1. Hf$_{2}$BN (Cmcm, #63): r2SCAN E$_{f}$ -1.37 eV/atom
2. nickel osmium oxide (NiOsO$_{4}$) (Cmmm, #65), double counting: following, bands: r2scan, kelvin: 600: r2SCAN+DMFT at 600 K proportion of states on the magnetic ions at the poorer edge of the DMFT band gap, defined as 0 if the gap is absent or set by a broad band 0.00 %
3. BaZnOSe (P6$_{3}$mc, #186): r2SCAN+rVV10 E$_{f}$ -1.99 eV/atom
4. MgZnSe2 (P-4m2), (113) surface: r2SCAN+rVV10 surface formation energy 0.73 J m-2